Simulation summary

At the GGA-PBEsol level, ordered PdSi₀.₅Ge₀.₅ (P2₁, monoclinic) (under uniaxial strain of -2% in the [010] direction) (remark: doubtful: it relaxed to a cell whose proportions differ from the given one's by over 8%) shows a calculated band gap of 0.00 eV.